First-principles data

Q: What does r2SCANh give for I substituting for S (site 4 of 4) in 8H-ZnS [P63mc] (12.5% I) (remark: doubtful)?
A: The net spin magnetization integrated over the cell is 0.250 Bohr magnetons and the max. atomic spin moment ms is 0.055 Bohr magnetons.

Task: estimate the r²SCAN result for the point defect Au_Ga in delafossite CuGaO2 [R-3m] (14.3% Au doping).
Answer: net spin magnetization integrated over the cell 2 Bohr magnetons and max. atomic spin moment ms 0.796 Bohr magnetons

Q: What does r²SCAN give for Sb substituting for S (site 3 of 3) in Pb6S5Se [Pmmm] (1 in 10) (remark: doubtful)?
A: The net spin magnetization integrated over the cell is 0.111 Bohr magnetons and the max. atomic spin moment ms is 0.034 Bohr magnetons.

Q: What does r2SCAN+rVV10 give for the point defect Ag_Zn (site 4 of 4) in MgZn2O3 [P3m1] (sublattice concentration 1/16)?
A: The net spin magnetization integrated over the cell is 1 Bohr magnetons and the max. atomic spin moment ms is 0.273 Bohr magnetons.

Task: estimate the r2SCAN+D3(BJ) result for the point defect P_Se (site 4 of 4) in Ga3Se2S [P3m1] (sublattice concentration 1/12) (remark: doubtful).
Answer: net spin magnetization integrated over the cell 0.125 Bohr magnetons and max. atomic spin moment ms 0.039 Bohr magnetons

Q: What does HSE06 give for the point defect Zn_Bi in rhombohedral Ba2BiSbO6 (sublattice concentration 1/4) (remark: doubtful)?
A: The net spin magnetization integrated over the cell is 0.250 Bohr magnetons and the max. atomic spin moment ms is 0.017 Bohr magnetons.

Task: estimate the r2SCAN+D3(BJ) result for the point defect V_Ga^0 in GaI2 [C2/m] (24-atom host supercell) (remark: doubtful).
Answer: net spin magnetization integrated over the cell 0.499 Bohr magnetons and max. atomic spin moment ms 0.070 Bohr magnetons

Q: What does HSE06 give for the point defect Mn_Mo (site 4 of 4) in Mo3RuN4 [P-6m2] (16.7% Mn doping)?
A: The net spin magnetization integrated over the cell is 2.32 Bohr magnetons and the max. atomic spin moment ms is 3.895 Bohr magnetons.

Task: estimate the MS1 result for the point defect Si_Mn^0 (14-fold site) in MnFeSi [P3m1] (36-atom host supercell) (remark: not the ground state; doubtful: the moment doesn't fit the electron count, so bands are partly filled on this k-mesh).
Answer: net spin magnetization integrated over the cell 10.32 Bohr magnetons and max. atomic spin moment ms 2.185 Bohr magnetons

Task: estimate the LMBJ result for the point defect Cl_Se in BeZn3Se4 [P-43m] (sublattice concentration 1/16).
Answer: net spin magnetization integrated over the cell 1 Bohr magnetons and max. atomic spin moment ms 0.067 Bohr magnetons

Task: estimate the vdW-DF2 result for the point defect V_K^0 in K2Na3AuO4 [C2/m] (30-atom host supercell).
Answer: net spin magnetization integrated over the cell 0.916 Bohr magnetons and max. atomic spin moment ms 0.087 Bohr magnetons

Q: What does PBEsol give for the point defect V_O^0 in TiMn2O6 [P-31m] (27-atom host supercell) (remark: not the ground state; doubtful: the moment doesn't fit the electron count, so bands are partly filled on this k-mesh)?
A: The net spin magnetization integrated over the cell is 19.82 Bohr magnetons and the max. atomic spin moment ms is 3.005 Bohr magnetons.

Q: What does PBEsol give for the point defect Bi_Zn in Mg2ZnS2Se [Cmc21] (sublattice concentration 1/8)?
A: The net spin magnetization integrated over the cell is 1 Bohr magnetons and the max. atomic spin moment ms is 0.266 Bohr magnetons.

Task: estimate the r²SCAN result for the point defect V_K^0 in K2SrZn2S4 [C2/m] (27-atom host supercell) (remark: doubtful).
Answer: net spin magnetization integrated over the cell 0.333 Bohr magnetons and max. atomic spin moment ms 0.039 Bohr magnetons

Q: What does r²SCAN give for the point defect Sc_Mg in layered hexagonal MgMoN2 (sublattice concentration 1/8) (remark: doubtful: the moment doesn't fit the electron count, so bands are partly filled on this k-mesh)?
A: The net spin magnetization integrated over the cell is 0.876 Bohr magnetons and the max. atomic spin moment ms is 0.092 Bohr magnetons.

Q: What does r²SCAN give for the point defect Ag_Mn in Sc2MnTiO6 [R3] (sublattice concentration 1/4)?
A: The net spin magnetization integrated over the cell is 14 Bohr magnetons and the max. atomic spin moment ms is 3.984 Bohr magnetons.

Q: What does LDA give for the point defect V_H^0 in tetragonal H4NI (48-atom host supercell)?
A: The net spin magnetization integrated over the cell is 1 Bohr magnetons and the max. atomic spin moment ms is 0.465 Bohr magnetons.

Task: estimate the TASK result for the point defect Sb_Pt in CsHPtF6 [C2] (sublattice concentration 1/4).
Answer: net spin magnetization integrated over the cell 1 Bohr magnetons and max. atomic spin moment ms 0.358 Bohr magnetons

Q: What does PBEsol give for the point defect Na_Mg in chalcopyrite MgSiP2 [I-42d] (sublattice concentration 1/16) (remark: doubtful: the moment doesn't fit the electron count, so bands are partly filled on this k-mesh)?
A: The net spin magnetization integrated over the cell is 0.750 Bohr magnetons and the max. atomic spin moment ms is 0.062 Bohr magnetons.

Task: estimate the HSE06 result for the point defect Bi_Te (next to 3 Cd and 1 Zn) in CdZn4Se2Te3 [Cm] (sublattice concentration 1/9) (remark: doubtful).
Answer: net spin magnetization integrated over the cell 0.000 Bohr magnetons and max. atomic spin moment ms 0.000 Bohr magnetons

Task: estimate the r²SCAN result for the point defect V_Cd^0 in a sheet of CdI2 (36-atom host supercell).
Answer: net spin magnetization integrated over the cell 2 Bohr magnetons and max. atomic spin moment ms 0.174 Bohr magnetons

Task: estimate the vdW-DF2 result for the point defect Sn_V in scheelite-type LuVO4 [I41/a] (sublattice concentration 1/4).
Answer: net spin magnetization integrated over the cell 1 Bohr magnetons and max. atomic spin moment ms 0.115 Bohr magnetons

Task: estimate the HSE06 result for Nb substituting for Se (site 2 of 2) in epsilon-InSe [P-6m2] (1 in 16) (remark: doubtful).
Answer: net spin magnetization integrated over the cell 1 Bohr magnetons and max. atomic spin moment ms 0.821 Bohr magnetons

Q: What does r2SCAN0 give for the point defect Bi_Ta in trirutile Ta2VO6 (sublattice concentration 1/8) (remark: not the ground state)?
A: The net spin magnetization integrated over the cell is 10 Bohr magnetons and the max. atomic spin moment ms is 2.384 Bohr magnetons.